First-principles data

crystal, space group, system, functional, remark, highest optical phonon frequency at Γ [cm-1]
cubic TiTa2Ru, F-43m, at 9 GPa, GGA-PBEsol, without LO-TO splitting, 274
Cs2SrMg2S4, C2/m, +0.8% biaxial strain in the (001) plane, MACE-MPA-0+D3(BJ) (machine-learned potential), without LO-TO splitting, 353